Simulation summary

- fluorite-type BaCl2, (111) facet, 12.5 Å thick layer: DFT-r2SCAN computed minimum direct energy gap 6.152 eV
- AgHF2 in R-3m, neutral fluorine interstitial, 52-atom host supercell: DFT-PBE max. displacement of host atoms 0.648 Å
- SrSi2 in P4132, Ba substituting for Sr, 6.25% Ba: DFT-r2SCAN computed energy gap between occupied and unoccupied states 0.000 eV
- InGaAl2O6 in R3: DFT-PBEsol V/N 10 Å^3/atom
- Zr4S4Te3Se, sheet: revPBE workfunction 4.9 eV
- GaAlSb2 in P3m1, neutral Sb-on-Ga antisite, 36-atom cell: DFT-HSE06 (remark: doubtful) total magnetic moment per cell 0.000 μ_B
- In2GaAs3 in P3m1: DFT-HSE06 computed electronic band gap 0.2 eV
- MgZnO2 in R-3m, (11-20) facet, 7.5 Å thick layer: DFT-PBE computed electronic band gap 0.7 eV [expt.: Mg0.5Zn0.5O (alloy): band gap = 4.5 eV (film)]
- Ti3NbN4 in P4/mmm: MACE-MPA-0 (machine-learned potential) elastic stiffness coefficient c44 100.9 GPa
- YTaO4 in P2_1, (100) facet, 10.2 Å thick layer: HSE06@PBE ionization potential 8.0 eV
- BiSbTe3 in R3m, sheet, 2-layer-thick film: PBE0@PBE computed minimum direct energy gap 1.179 eV
- Sn4S5TeSe2 in Pm: PBE+D3(BJ) electronic DOS in a window of about ±0.4 eV centered on the Fermi energy 0.131 states/eV per atom, enthalpy of mixing ΔH_mix from the Pm end members Sn4S5Se3 and Sn4S5Te3 2.920 meV/atom
- Y2TaNbO7N in P1, well-separated dopants: DFT-PBEsol unit-cell edge length a 6.632 Å, b-axis length 6.745 Å, c 7.012 Å, shortest N···N pair distance d_min 3.871 Å
- Al4P2AsSb in Cm, (010) facet, 6.1 Å thick layer: DFT-PBE ionization potential 5.3 eV
- Hg5SSe2Te2 in R3m, (11-20) facet, 8.8 Å thick layer: PET-OMAD-S+D3(BJ) (machine-learned potential) surface energy γ 0.3 J m⁻²
- HfSiC2 in P63mc, neutral H interstitial, under +0.8% of biaxial strain in the (0001) plane (on the ordered crystal's own axes), 32-atom cell: DFT (LDA) (remark: doubtful) total magnetic moment per cell 0.043 μ_B, largest atomic spin magnetic moment 0.005 μ_B
- TaW in Cmmm, (010) facet, 13.9 Å thick layer: DFT-PBEsol workfunction 4.9 eV
- WMo3S6Se2 in P3m1, neutral Mo vacancy (site 2 of 3), 36-atom cell: DFT (LDA) total magnetic moment per cell 0.002 μ_B, largest atomic spin magnetic moment 0.001 μ_B
- ScInGaAl2N5 in Cm: PET-OMat-S (machine-learned potential) V/N 13 Å^3/atom
- Mg3Cd5Se2Te6 in Cm, antimony dopant on a tellurium site (site 6 of 6), on 1 of 18 sublattice sites: PET-OMat-S (machine-learned potential) energy of substitution 1.6 eV
- In2TeSe, (110) film, parent-cubic {100} orientation, thickness of about 9 Å, with replacement of the outermost indium by lanthanum: r2SCAN+SOC electronic DOS in a window of about ±0.2 eV centered on the Fermi energy 0.308 states/eV per atom
- HgZn7Se8 in Pm: Stillinger-Weber (force field) compression modulus 65 GPa
- BaSrTi2O6 in Pm, arsenic dopant on an oxygen site (site 4 of 4), on 1 of 18 sublattice sites: DFT-PBEsol unit-cell edge length a 3.896 Å, b-axis length 8.565 Å, c 4.011 Å, mean dopant–neighbour distance over the 2 closest atoms 2.462 Å, per-atom volume change ΔV/V0 9.112 %
- TaV2Mn3Sn2 in Amm2: LAK (remark: doubtful) net spin moment 0.8 μ_B/atom
- Cd4HgTe5 in I-4, (100) facet, 10.3 Å thick layer: DFT-PBEsol surface energy γ 0.5 J m⁻²
- CuPt-ordered InGaAs2 in R3m, (11-20) facet, 8.3 Å thick layer: DFT-PBEsol conduction band minimum below the vacuum level 4.0 eV
- Tl3AsSe2S in Cm, (010) surface, 14.4 Å film: WC (remark: doubtful: it includes the strain energy of another functional's geometry) surface energy γ 0.3 J m⁻²
- MoP, (10-10) film, ≈14-Å-thick layer: DFT-r2SCAN workfunction 4.8 eV
- Hg2Zn3S4Se in Imm2: PET-MAD-S 1.6 (machine-learned potential) formation energy from the elements -0.7 eV per atom
- Cd2NF in R-3m, (11-20) surface, 5.2 Å film: DFT-PBEsol electronic DOS in a window of about ±0.2 eV centered on the Fermi energy 0.468 states/eV per atom
- CdZn4O5 in Cm: HSE06@PBE computed largest Eg near the Fermi energy 1.623 eV, computed energy gap between occupied and unoccupied states 1.623 eV
- Mg4SeTe3 in P-4m2, Cl substituting for Se, 1 in 4: PBEsol+D3(BJ) energy of substitution 0.8 eV